First-principles data

Compound; Space group; Case; Method; Remark; Result
U2PN2; P-3m1; Sb substituting for P, 1 in 6; hybrid DFT (HSE06); doubtful: the cells may be in different spin or electronic states, so their differences needn't come from the stated change; density of electronic states g(E) within roughly 0.4 eV on either side of the Fermi level 0.177 states/eV per atom
CdGa9La3Zn2; F222; -; DFT-PBEsol; doubtful: it relaxed to a cell whose proportions differ from the given one's by over 8%; "density of electronic states g(E) within roughly 0.4 eV on either side of the Fermi level 0.317 states/eV per atom; mixing enthalpy with respect to I-4m2 LaZnGa3 and I-4m2 LaCdGa3 0.732 meV/atom"